DFT results

With GW (G0W0@PBEsol), we obtain for bismuth oxyselenide [#15] a calculated band gap of 1.71 eV. With r2SCAN, we obtain for the (110) surface of Y3Au2Zn [P4/mmm] (10.1 Å film) a calculated band gap of 0.00 eV. With OFR2, we obtain for Ti substituting for Ca in Ca2PdIn8 [P4/mmm] (25% Ti) a density of states within about 0.4 eV of the Fermi level of 0.418 states/eV per atom. With HISS, we obtain for silver tetrabromomercurate [#121] a calculated smallest direct gap of 2.811 eV. With PBEsol, we obtain for substitutional As on the Si site (3-fold site) in Cu4Hf3Si4 [#12] (substituted fraction x = 1/12) a density of states within about 0.4 eV of the Fermi level of 0.399 states/eV per atom. With PBEsol, we obtain for ordered Al0.5In0.5S [#31] a transverse speed of sound in a polycrystal of 2.374 km/s and an elastic Debye temperature of 280.6 K. Calculations on the (11-20) facet of BeHgS4Zn2 [#160] (7.5 Å thick layer) with vdW-DF2 yield an ionization energy of 6.31 eV. With PET-MAD-S 1.6 (machine-learned potential), we obtain for substitutional Pd on the Ag site (6-fold site) in Ag8Ca3 [#229] (substituted fraction x = 1/32) a substitution energy of -0.53 eV.